According to r2SCAN+rVV10, Sn6MgLi10F36 (#149) has a static dielectric constant of 4.1.
At the DFT (r2SCAN) level, KInC2O6 (#60) shows a static dielectric constant of 7.3.
According to r2SCAN+rVV10, BeF2 (P63mc) has a static dielectric constant of 2.6.
According to r2SCAN+rVV10, NaBe4P3 (Cmcm) has a static dielectric constant of 13.1.
At the hybrid DFT (HSE06) level, LiHgB3O6 (P21/c) shows a static dielectric constant of 4.8.
At the DFT (r2SCAN) level, sulvanite-type copper vanadium telluride shows a static dielectric constant of 10.9.
According to DFT (r2SCAN), lutetium borate (#63) has a static dielectric constant of 10.2.
At the DFT (r2SCAN) level, Ga2Ra3N4 (#52) shows a static dielectric constant of 27.5.
At the DFT (r2SCAN) level, calcium fluorosilicate (#148) shows a static dielectric constant of 4.5.
According to r2SCAN+rVV10, BeKBr2Cl (#12) has a static dielectric constant of 6.3.
According to DFT (r2SCAN), chalcopyrite CaGeN2 has a static dielectric constant of 14.7.
At the DFT (r2SCAN) level, orthorhombic scandium molybdate shows a static dielectric constant of 8.9.
At the r2SCAN+rVV10 level, HgNa2I4 (#121) shows a static dielectric constant of 7.4.
At the r2SCAN+rVV10 level, Bi2PbTe2Se2 (#166) shows a static dielectric constant of 74.4.
At the DFT (r2SCAN) level, Na3BN2 (#136) shows a static dielectric constant of 11.7.
According to DFT (r2SCAN), CdLi2SiO4 (#121) has a static dielectric constant of 7.4.
At the DFT (r2SCAN) level, β-yttrium pyrosilicate (#12) shows a static dielectric constant of 8.7.
According to DFT (r2SCAN), Li2NaBr3 (#9) has a static dielectric constant of 4.9.
At the DFT (r2SCAN) level, yttrium lithium fluoride (#88) shows a static dielectric constant of 7.7.
According to DFT (r2SCAN), YO4I (#29) has a static dielectric constant of 13.3.
At the DFT (r2SCAN) level, lithium tetrachlorozincate (#121) shows a static dielectric constant of 4.5.
At the DFT (r2SCAN) level, ZnCs2F4 (#62) shows a static dielectric constant of 9.7.
At the DFT (r2SCAN) level, BAsO3 (#161) shows a static dielectric constant of 7.7.
At the r2SCAN+D4 level, lutetium oxyiodide (#63) shows a static dielectric constant of 7.7.